DFT results

compound, symmetry, system, theory, remark, computed band gap [eV]
antifluorite Be2C, -, -, LDA (VWN), -, 1.2
TiAuZn2, P4/mmm, -, SCAN+rVV10, -, 0.0
Sc2CoAl, P4/mmm, -, DFT-r2SCAN, -, 0.0
SrLuAgSSe2, Cmcm, lattice fixed to that of SrScAgSSe2, DFT-HSE06, -, 2.2
Si2HCl5, P21/c, -, vdW-DF2, -, 4.7
Ba6ZnAu, I4/mmm, -, WC, -, 0.0
Ga2AlSb3, F222, -, DFT-PBEsol, -, 0.0
Pb4CdS2Se3, R3m, at 2 GPa, r2SCANh, doubtful, 0.9
double perovskite Sr2AlTaO6, Fm-3m, -1% uniaxial strain along [110], DFT-PBEsol, -, 3.6
chalcopyrite CuBSe2, -, under biaxial strain of -4.5% in the (001) plane, SOGGA11-X, -, 4.6
Mg2LaTaO6, R-3, -, DFT-HSE06, -, 5.9
TiPt2S2Se4, P3m1, lattice fixed to that of ZrPt2S2Se4, r2SCAN+D3(BJ), -, 0.0
Sr2NiH4, I4/mmm, -, DFT-r2SCAN, -, 0.4
Rh2NiCuAl4, Amm2, at 20 GPa, r2SCAN-L, -, 0.0
LiRhSi2, P21/m, -, DFT-HSE06, -, 0.0
CuZnTe2, P3m1, -, SOGGA, -, 0.0
YCuO3, R-3c, -, MS-PBEl, -, 0.0
PdAu2, C2/m, uniaxially strained by -1.2% along [010], TM, -, 0.0
ScGe2SbTe5, P3m1, -, DFT-HSE06, -, 0.7
Ca2Ni6Cu3Ag, Imm2, uniaxially strained by +1.5% along [001], SOGGA, -, 0.0
Pb2CdSnTe4, Cccm, -, HSEsol, -, 0.0
ZrS2, -, "2D sheet, lattice fixed to that of SnS2", HSE06@PBE, -, 2.2
SbPOCl8, Pnma, at 1 GPa, HSE06+D3(BJ), -, 3.4
In3BN2As2, Cm, -, AM05, -, 0.0